Rh2Pd intermetallic (space group P-3m1), neutral boron in an interstitial position (B(i)), 27 atoms/cell
functional: mBEEF
mean density of states in a window of roughly ±0.4 eV centred on EF: 1.356 states/eV per atom

CaSb2F12 (space group C2), 2D form, 2 layers thick
functional: SevenNet-l3i5+D3(BJ) (machine-learned potential)
cleavage energy Ecl: 0.09 J/m²